Simulation summary

1. reaction HI* → H* + I* on Ir(111) precovered with 3.1 acac per nm², 1.61 nm² cell, acac: acetylacetonate: harmonic transition-state theory on rev-vdW-DF2 (remark: this method missed its lab check on clean surfaces' barriers; the layer has a lower arrangement that the search missed; the barrier may be far too high, as the path may not begin at the reactant's lowest pose; the layer rearranges into a higher form than its reference, and a lower one may exist; the search may have missed a lower arrangement of the layer; the saddle is mainly another motion than the bond's breaking) log10 of the forward rate constant in s⁻¹ (200 °C) 6.0, log10 of the forward rate constant in s⁻¹ (300 °C) 7.1, log10 of the forward rate constant in s⁻¹ (400 °C) 7.8, log10 of the reaction probability per collision from the gas (300 °C, if the layer doesn't block it) -5.5
2. CH3CH2OH* → CH2CH2OH* + H*, Ru(0001), 1.9 chd nm⁻² precoverage, 1.59 nm² cell, chd: 1,3-cyclohexadiene: harmonic transition-state theory on r2SCAN+rVV10//rev-vdW-DF2 (remark: the same calculation in rev-vdW-DF2 missed its lab check on clean surfaces' barriers) log10 of the forward rate constant in s⁻¹ (200 °C) 5.8, log10 of the forward rate constant in s⁻¹ (300 °C) 6.9, log10 of the forward rate constant in s⁻¹ (400 °C) 7.7, log10 of the backward rate constant in s⁻¹ (300 °C, per site at unit coverages) 4.3
3. Rh(cod)* → Rh* + cod* on Rh(100), cod: 1,5-cyclooctadiene: harmonic transition-state theory on rev-vdW-DF2 (remark: this method missed its lab check on barriers; the path may rise further; only an estimate, as no saddle converged) log10 of the forward rate constant in s⁻¹ (200 °C) -2.7, log10 of the forward rate constant in s⁻¹ (300 °C) 0.0, log10 of the forward rate constant in s⁻¹ (400 °C) 1.9, log10 of the backward rate constant in s⁻¹ (300 °C, per site at unit coverages) 2.9